DFT results

According to PBE0-D3(BJ)/SMD//B3LYP-D4, the aqueous cleavage of the Ge-Ge bond of Ge(GeH3)(SiH3)(OH)-GeH3 (a cluster model of SiGe) by HF (3 further explicit waters, etchant at 1 mol/L, direct path with no adduct) (remark: this method missed its lab check) has a G_rel of the reactant complex (RC) at 25 °C, with the infinitely separated reactants set to zero of 13.4 kJ mol⁻¹, a Gibbs free energy of the transition state (Ge–F formation, Ge–Ge cleavage and 2 H transfers) relative to the separated reactants at 25 °C of 135.2 kJ mol⁻¹ and a free energy of the product complex with respect to the isolated reactants at 25 °C of 20.4 kJ mol⁻¹.
According to PBE0-D3(BJ)/SMD//B3LYP-D4, the aqueous cleavage of the Si-H bond of Si(BH3⁻)(SiH3)(OH)-H (a cluster model of silicon with boron) by HF2⁻ (1 M etchant, +3 explicit H2O, direct reaction, no adduct formed) (remark: this method missed its lab check; continuum solvation is poor at so high a charge) has a G_rel of the reactant complex (RC) at 25 °C, with the infinitely separated reactants set to zero of 24.9 kJ mol⁻¹, a transition-state Gibbs energy with respect to the separated reactants at 25 °C (Si-F bond forming, Si-H bond breaking, hydrogen transfer) of 100.1 kJ mol⁻¹ and a free energy of the product complex with respect to the isolated reactants at 25 °C of -52.3 kJ mol⁻¹.
According to r2SCAN-D4/SMD//B3LYP-D4, Ga-Sb bond breaking by OH⁻(aq) in GaSb modeled as a Ga(OH)₂(H₂O)-SbH₂ cluster (3 extra explicit H2O, [etchant] = 1 M, hydrolysis pathway) (remark: this method missed its lab check; includes the metal's uptake of water; the metal may hold too few waters) has a G_rel of the reactant complex (RC) at 25 °C, with the infinitely separated reactants set to zero of -53.7 kJ mol⁻¹, a free energy of TS1 (forming Ga-O, breaking Ga-Sb) relative to isolated reactants at 25 °C of 21.5 kJ mol⁻¹, a Gibbs energy of the intermediate relative to the separated reactants (with the bond broken and no new group other than water on the metal, 25 °C) of 7.7 kJ/mol, a ΔG of TS2 vs. separated reactants (H transfer, 25 °C) of 10.6 kJ mol⁻¹ and a free energy of the product complex with respect to the isolated reactants at 25 °C of -45.6 kJ mol⁻¹.
According to LC-ωPBE-D3(BJ)/SMD//B3LYP-D4, the aqueous cleavage of the Hf-O bond of HfF3-OSi(OH)3 (a cluster model of a silicate of Hf) by acid hydrolysis with H3O⁺ (3 extra explicit H2O, [etchant] = 1 M, hydrolysis pathway) (remark: this method missed its lab check; includes the metal's uptake of water; the metal may hold too few waters; forms with a further bridge, which can be much lower, were left out) has a G_rel of the reactant complex (RC) at 25 °C, with the infinitely separated reactants set to zero of -49.0 kJ mol⁻¹, a free energy barrier to Hf–O bond breaking measured from the isolated reactants at 25 °C of -17.8 kJ mol⁻¹ and a free energy of the product complex with respect to the isolated reactants at 25 °C of -56.5 kJ mol⁻¹.
According to r2SCAN-D4/SMD//B3LYP-D4, the aqueous oxidation of the Ge-Ge bond of GeH2(OH)-GeH3 (a cluster model of germanium) by peracetic acid (3 further explicit waters, etchant at 1 mol/L, multistep oxidation) (remark: this method missed its lab check) has a G_rel of the reactant complex (RC) at 25 °C, with the infinitely separated reactants set to zero of 18.4 kJ mol⁻¹, a ΔG_TS1 vs. isolated reactants (Ge–O bond making plus 4 H transfers, T = 25 °C) of 63.6 kJ mol⁻¹, a free energy of the adduct intermediate relative to the isolated reactants at 25 °C of 18.3 kJ mol⁻¹, a ΔG(TS2) vs. separated reactants (Ge–O forming, Ge–Ge and O–O breaking, 4 H transfers, 25 °C) of 59.4 kJ mol⁻¹ and a free energy of the product complex with respect to the isolated reactants at 25 °C of -350.9 kJ mol⁻¹.
At the ωB97M-V/C-PCM//B3LYP-D4 level, the aqueous Ge(SiH₃)(OH)₂-SiH₃ + HCl reaction (Ge–Si cleavage, SiGe cluster model) (with 3 extra waters treated explicitly, 1 mol L⁻¹ preassembled etchant, direct pathway involving no adduct) (remark: this method missed its lab check) shows a G_rel of the reactant complex (RC) at 25 °C, with the infinitely separated reactants set to zero of 1.7 kJ mol⁻¹, a free energy of TS1 (forming Ge-Cl, breaking Ge-Si) relative to isolated reactants at 25 °C of 147.6 kJ mol⁻¹, a relative free energy of the post-cleavage intermediate carrying a new group on its center (25 °C, sum of isolated reactants set to zero) of 149.3 kJ mol⁻¹ and a free energy of the product complex with respect to the isolated reactants at 25 °C of -34.2 kJ mol⁻¹.
At the LC-ωPBE-D3(BJ)/SMD//B3LYP-D4 level, H₃O⁺-promoted hydrolysis of the P-F bond of [PH(O)₂-F]⁻ in water (extra explicit waters: 3, etchant: 1 M, mechanism: associative) (remark: this method missed its lab check; probably too high, as the hydronium must stay beside the bond) shows a G_rel of the reactant complex (RC) at 25 °C, with the infinitely separated reactants set to zero of 7.5 kJ mol⁻¹, a first transition-state free energy with respect to infinitely separated reactants (phosphorus–oxygen bond formation and hydrogen transfer, 25 °C) of 88.2 kJ mol⁻¹, a ΔG(INT1, adduct) at 25 °C relative to separated reactants of 87.8 kJ mol⁻¹, a Gibbs free energy of the second intermediate (adduct) relative to the separated reactants at 25 °C of 51.8 kJ mol⁻¹, a free energy of TS3 with respect to the isolated reactants at 25 °C for P–F bond cleavage with 2 hydrogen transfers of 71.4 kJ mol⁻¹ and a free energy of the product complex with respect to the isolated reactants at 25 °C of -5.6 kJ mol⁻¹.
According to PBE0-D3(BJ)/SMD//B3LYP-D4, the cleavage by aqueous HCl of the Ti–N bond in a Ti(OH)₃-NHTi(OH)₃ cluster modeling the oxidized surface of titanium nitride (3 additional explicit water molecules, 1 M preassociated etchant, incoming ligand binds to the metal first) (remark: this method missed its lab check; includes the metal's uptake of water; the metal may hold too few waters; forms with a further bridge, which can be much lower, were left out) has a G_rel of the reactant complex (RC) at 25 °C, with the infinitely separated reactants set to zero of -39.5 kJ mol⁻¹, an intermediate free energy referenced to the free reactants (bond not yet broken, entering group other than water bonded to the metal, 25 °C) of -41.2 kJ mol⁻¹, a ΔG of TS2 vs. separated reactants (Ti–N cleavage, 25 °C) of -15.8 kJ mol⁻¹ and a free energy of the product complex with respect to the isolated reactants at 25 °C of -88.3 kJ mol⁻¹.
According to ωB97M-V/SMD//B3LYP-D4, the aqueous cleavage of the Si-O bond of Si(OSiH3)F2-OSiH3 (a cluster model of SiO2) by NH2O⁻ (3 further explicit waters, etchant at 1 mol/L, associative path) (remark: this method missed its lab check) has a G_rel of the reactant complex (RC) at 25 °C, with the infinitely separated reactants set to zero of 21.8 kJ mol⁻¹, a first transition-state free energy with respect to infinitely separated reactants (silicon–oxygen bond formation and hydrogen transfer, 25 °C) of 26.6 kJ mol⁻¹, a ΔG(INT1, adduct) at 25 °C relative to separated reactants of -64.6 kJ mol⁻¹, a free energy of the second transition state (formation of the Si–O bond) relative to the isolated reactants at 25 °C of -20.5 kJ mol⁻¹, a Gibbs free energy of the second intermediate (adduct) relative to the separated reactants at 25 °C of -41.9 kJ mol⁻¹ and a ΔG(separated reactants → Si-O cleavage TS3) at 25 °C of 5.4 kJ mol⁻¹.
At the r2SCAN-D4/SMD//B3LYP-D4 level, the reaction in which OH⁻, accompanied by N(CH₃)₄⁺, splits the Si–N bond of the silicon nitride model fragment Si(NH₂)₃-N(SiH₃)₂ in an aqueous medium (associative mechanism, 3 additional explicit waters, preformed etchant complex at 1 mol/L) (remark: this method missed its lab check) shows a G_rel of the reactant complex (RC) at 25 °C, with the infinitely separated reactants set to zero of 17.3 kJ mol⁻¹, a ΔG‡(TS1) vs. separated reactants (Si–O formation, 25 °C) of 52.3 kJ mol⁻¹, a free energy of the adduct intermediate relative to the isolated reactants at 25 °C of 30.8 kJ mol⁻¹, a ΔG_TS2 (Si-N breaking + H transfer, T = 25 °C, relative to the free reactants) of 52.0 kJ mol⁻¹ and a free energy of the product complex with respect to the isolated reactants at 25 °C of -31.1 kJ mol⁻¹.
According to PBE0-D3(BJ)/SMD//B3LYP-D4, Si-Ge bond breaking by OH⁻(aq) in SiGe modeled as a SiHF₂-GeH₃ cluster (extra explicit waters: 3, etchant: 1 M, mechanism: associative) (remark: this method missed its lab check) has a G_rel of the reactant complex (RC) at 25 °C, with the infinitely separated reactants set to zero of 36.2 kJ mol⁻¹, a ΔG(INT1, adduct) at 25 °C relative to separated reactants of -49.8 kJ mol⁻¹, a ΔG of TS2 vs. separated reactants (Si–Ge cleavage, 25 °C) of -20.5 kJ mol⁻¹, a ΔG(separated reactants → Int2) at 25 °C, with the bond cleaved and a new substituent on the central atom of -42.3 kJ mol⁻¹, a Gibbs free energy of TS3 (H transfer) relative to the separated reactants at 25 °C of -42.6 kJ mol⁻¹ and a free energy of the product complex with respect to the isolated reactants at 25 °C of -135.8 kJ mol⁻¹.
At the ωB97M-V/SMD//B3LYP-D4 level, the aqueous-phase attack of H2O on the oxide of SiGe (modeled by the Si(OH)₃-OGe(OH)₃ cluster) with rupture of the Si–O bond (associative reaction in pure water with 3 more waters included explicitly) (remark: this method missed its lab check) shows a G_rel of the reactant complex (RC) at 25 °C, with the infinitely separated reactants set to zero of 1.6 kJ mol⁻¹, a ΔG(INT1, adduct) at 25 °C relative to separated reactants of 51.1 kJ mol⁻¹, a G_rel of the 2nd TS (2 H transfers, T = 25 °C, zero at isolated reactants) of 79.6 kJ mol⁻¹, a Gibbs free energy of the second intermediate (adduct) relative to the separated reactants at 25 °C of 69.8 kJ mol⁻¹, a G(INT3, adduct) − G(separated reactants) at 25 °C of 59.1 kJ mol⁻¹ and a free energy of the product complex with respect to the isolated reactants at 25 °C of 13.6 kJ mol⁻¹.
According to ωB97M-V/SMD//B3LYP-D4, the aqueous cleavage of the Ge-O bond of GeF3-OSiH3 (a cluster model of SiGe's oxide) by HCl (3 further explicit waters, etchant at 1 mol/L, its parts already together, associative path) (remark: this method missed its lab check) has a G_rel of the reactant complex (RC) at 25 °C, with the infinitely separated reactants set to zero of 34.7 kJ mol⁻¹, a ΔG(INT1, adduct) at 25 °C relative to separated reactants of -27.0 kJ mol⁻¹, a free energy of the second transition state (Ge–O bond formation and hydrogen transfer) with respect to the isolated reactants at 25 °C of -15.5 kJ mol⁻¹, a Gibbs free energy of the second intermediate (adduct) relative to the separated reactants at 25 °C of -35.3 kJ mol⁻¹, a G(INT3, adduct) − G(separated reactants) at 25 °C of -42.9 kJ mol⁻¹ and a ΔG_IM4 relative to the sum of the isolated reactants (adduct, T = 25 °C) of -18.6 kJ mol⁻¹.
According to LC-ωPBE-D3(BJ)/SMD//B3LYP-D4, Si-O bond breaking by HF₂⁻(aq) in SiO₂ modeled as a Si(OH)₃-OSi(OH)₃ cluster (extra explicit waters: 3, etchant: 1 M, mechanism: associative) (remark: this method missed its lab check) has a G_rel of the reactant complex (RC) at 25 °C, with the infinitely separated reactants set to zero of -4.1 kJ mol⁻¹, a first transition-state free energy with respect to infinitely separated reactants (silicon–fluorine bond formation and hydrogen transfer, 25 °C) of 44.8 kJ mol⁻¹, a ΔG(INT1, adduct) at 25 °C relative to separated reactants of 25.8 kJ mol⁻¹, a ΔG of TS2 vs. separated reactants (H transfer, 25 °C) of 37.2 kJ mol⁻¹, a Gibbs free energy of the second intermediate (adduct) relative to the separated reactants at 25 °C of 34.7 kJ mol⁻¹ and a ΔG(separated reactants → Si-O cleavage TS3) at 25 °C of 43.8 kJ mol⁻¹.
According to r2SCAN-D4/SMD//B3LYP-D4, the oxidative attack of H₂O₂ on the Si–Ge bond of the SiH₂(OH)–GeH₃ cluster model of SiGe in water (microsolvated by 3 additional H2O, c(etchant) = 1 mol/L, oxidation in multiple steps) (remark: this method missed its lab check) has a G_rel of the reactant complex (RC) at 25 °C, with the infinitely separated reactants set to zero of 18.7 kJ mol⁻¹, a ΔG(INT1, adduct) at 25 °C relative to separated reactants of 65.3 kJ mol⁻¹, a Gibbs free energy of the second intermediate (adduct) relative to the separated reactants at 25 °C of 36.0 kJ mol⁻¹, a Gibbs energy of the third transition state relative to the separated reactants (Ge-O forms, Si-Ge breaks, O-O breaks and H transfer, 25 °C) of 41.8 kJ/mol and a free energy of the product complex with respect to the isolated reactants at 25 °C of -439.9 kJ mol⁻¹.
According to LC-ωPBE-D3(BJ)/SMD//B3LYP-D4, Si-Si bond cleavage in Si(OH)₂F-SiH₃ (a cluster model of silicon) by HF in aqueous solution (extra explicit waters: 3, etchant: 1 M, mechanism: associative) (remark: this method missed its lab check) has a G_rel of the reactant complex (RC) at 25 °C, with the infinitely separated reactants set to zero of 17.5 kJ mol⁻¹, a ΔG_TS1 vs. isolated reactants (Si–F bond making plus 2 H transfers, T = 25 °C) of 36.0 kJ mol⁻¹, a free energy of the adduct intermediate relative to the isolated reactants at 25 °C of 27.2 kJ mol⁻¹, a G_rel of TS2 (Si–Si scission + 3 H transfers, 25 °C, zero at isolated reactants) of 101.8 kJ mol⁻¹ and a free energy of the product complex with respect to the isolated reactants at 25 °C of -100.4 kJ mol⁻¹.
According to DLPNO-CCSD(T)/CBS//B3LYP-D4 plus ωB97M-V/SMD solvation, the reaction of the F⁻ anion with SiH₂(OH)–GeH₃ (model compound for SiGe) that cleaves the Si–Ge linkage in water (extra explicit waters: 3, etchant: 1 M, mechanism: associative) (remark: this method missed its lab check) has a G_rel of the reactant complex (RC) at 25 °C, with the infinitely separated reactants set to zero of 23.9 kJ mol⁻¹, a ΔG(INT1, adduct) at 25 °C relative to separated reactants of 35.3 kJ mol⁻¹, a ΔG of TS2 vs. separated reactants (Si–Ge cleavage, 25 °C) of 33.8 kJ mol⁻¹, a ΔG(separated reactants → Int2) at 25 °C, with the bond cleaved and a new substituent on the central atom of 22.4 kJ mol⁻¹, a Gibbs free energy of TS3 (H transfer) relative to the separated reactants at 25 °C of 26.8 kJ mol⁻¹ and a free energy of the product complex with respect to the isolated reactants at 25 °C of -50.9 kJ mol⁻¹.
According to ωB97M-V/SMD//B3LYP-D4, the aqueous oxidation of the Si-Si bond of SiH2(OH)-SiH2CH3 (a cluster model of carbon-doped silicon) by H2O2 (3 further explicit waters, etchant at 1 mol/L, multistep oxidation) (remark: this method missed its lab check) has a G_rel of the reactant complex (RC) at 25 °C, with the infinitely separated reactants set to zero of 25.7 kJ mol⁻¹, a ΔG_TS1 vs. isolated reactants (Si–O bond making plus 2 H transfers, T = 25 °C) of 87.1 kJ mol⁻¹, a free energy of the adduct intermediate relative to the isolated reactants at 25 °C of 86.3 kJ mol⁻¹, a ΔG(25 °C) for separated reactants → TS2 (Si–Si and O–O cleavage with Si–O formation and H transfer) of 114.0 kJ mol⁻¹ and a free energy of the product complex with respect to the isolated reactants at 25 °C of -529.7 kJ mol⁻¹.
At the ωB97M-V/C-PCM//B3LYP-D4 level, the aqueous cleavage of the Si-F bond of Si(OH)3-F by OH⁻ (3 further explicit waters, etchant at 1 mol/L, associative path) (remark: this method missed its lab check) shows a G_rel of the reactant complex (RC) at 25 °C, with the infinitely separated reactants set to zero of -30.5 kJ mol⁻¹, a ΔG_TS1 vs. isolated reactants (Si–O bond making plus 2 H transfers, T = 25 °C) of 16.7 kJ mol⁻¹, a free energy of the adduct intermediate relative to the isolated reactants at 25 °C of -26.4 kJ mol⁻¹, a ΔG of TS2 vs. separated reactants (Si–F cleavage, 25 °C) of -12.1 kJ mol⁻¹ and a free energy of the product complex with respect to the isolated reactants at 25 °C of -46.5 kJ mol⁻¹.
According to r2SCAN-D4/SMD//B3LYP-D4, the aqueous cleavage of the Si-O bond of Si(OH)2-O in the ring Si(OH)2O(Si(OH)2O)2 (a cluster model of strained SiO2) by OH⁻ (extra explicit waters: 3, etchant: 1 M, mechanism: associative) (remark: this method missed its lab check) has a G_rel of the reactant complex (RC) at 25 °C, with the infinitely separated reactants set to zero of -44.9 kJ mol⁻¹, a ΔG_TS1 vs. isolated reactants (Si–O bond making plus 2 H transfers, T = 25 °C) of 5.4 kJ mol⁻¹, a free energy of the adduct intermediate relative to the isolated reactants at 25 °C of -18.9 kJ mol⁻¹, a ΔG of TS2 vs. separated reactants (Si–O cleavage, 25 °C) of 6.5 kJ mol⁻¹ and a free energy of the product complex with respect to the isolated reactants at 25 °C of -39.1 kJ mol⁻¹.
At the LC-ωPBE-D3(BJ)/SMD//B3LYP-D4 level, H₂PO₄⁻-mediated Si–N bond breaking in the Si(NHSiH₃)₂(OH)-NHSiH₃ cluster model of silicon nitride in water (extra explicit waters: 3, etchant: 1 M, mechanism: associative) (remark: this method missed its lab check) shows a G_rel of the reactant complex (RC) at 25 °C, with the infinitely separated reactants set to zero of 11.2 kJ mol⁻¹, a first transition-state free energy with respect to infinitely separated reactants (silicon–oxygen bond formation and hydrogen transfer, 25 °C) of 50.3 kJ mol⁻¹, a ΔG(INT1, adduct) at 25 °C relative to separated reactants of 31.0 kJ mol⁻¹, a Gibbs free energy of the second intermediate (adduct) relative to the separated reactants at 25 °C of 18.0 kJ mol⁻¹, a ΔG of TS2 vs. separated reactants (Si–N cleavage, 25 °C) of 29.3 kJ mol⁻¹ and a free energy of the product complex with respect to the isolated reactants at 25 °C of -31.8 kJ mol⁻¹.
At the PBE0-D3(BJ)/SMD//B3LYP-D4 level, the aqueous cleavage of the Si-N bond of Si(OH)3-NHSiH3 (a cluster model of silicon nitride) by two HF (3 further explicit waters, etchant at 1 mol/L, its parts already together, associative path) (remark: this method missed its lab check) shows a G_rel of the reactant complex (RC) at 25 °C, with the infinitely separated reactants set to zero of 15.9 kJ mol⁻¹, a first transition-state free energy with respect to infinitely separated reactants (silicon–fluorine bond formation and hydrogen transfer, 25 °C) of 38.1 kJ mol⁻¹, a free energy of the adduct intermediate relative to the isolated reactants at 25 °C of -3.5 kJ mol⁻¹, a ΔG of TS2 vs. separated reactants (Si–N cleavage, 25 °C) of 4.9 kJ mol⁻¹ and a free energy of the product complex with respect to the isolated reactants at 25 °C of -49.1 kJ mol⁻¹.
At the ωB97M-V/C-PCM//B3LYP-D4 level, the aqueous cleavage of the Si-N bond of Si(OSiH3)2(OH)-NHSiH3 (a cluster model of silicon oxynitride) by acid hydrolysis with H3O⁺ (3 further explicit waters, etchant at 1 mol/L, associative path) (remark: this method missed its lab check) shows a G_rel of the reactant complex (RC) at 25 °C, with the infinitely separated reactants set to zero of 26.6 kJ mol⁻¹, a ΔG‡(TS1) vs. separated reactants (Si–O formation, 25 °C) of 43.8 kJ mol⁻¹, a free energy of the adduct intermediate relative to the isolated reactants at 25 °C of 28.4 kJ mol⁻¹, a ΔG_TS2 (Si-N breaking + H transfer, T = 25 °C, relative to the free reactants) of 43.3 kJ mol⁻¹ and a free energy of the product complex with respect to the isolated reactants at 25 °C of -34.1 kJ mol⁻¹.
According to ωB97M-V/C-PCM//B3LYP-D4, the aqueous oxidation of the Si-Si bond of Si(OH)-Si across the dimer of a nine-atom cage cut from Si(100) and capped with H (a cluster model of silicon) by HO2⁻ (microsolvated by 3 additional H2O, c(etchant) = 1 mol/L, oxidation in multiple steps) (remark: this method missed its lab check) has a G_rel of the reactant complex (RC) at 25 °C, with the infinitely separated reactants set to zero of -24.3 kJ mol⁻¹, a ΔG‡(TS1) vs. separated reactants (Si–O formation, 25 °C) of 10.2 kJ mol⁻¹, a free energy of the adduct intermediate relative to the isolated reactants at 25 °C of -14.7 kJ mol⁻¹, a ΔG(25 °C) for separated reactants → TS2 (Si–Si and O–O cleavage with Si–O formation and H transfer) of 3.6 kJ mol⁻¹ and a free energy of the product complex with respect to the isolated reactants at 25 °C of -522.1 kJ mol⁻¹.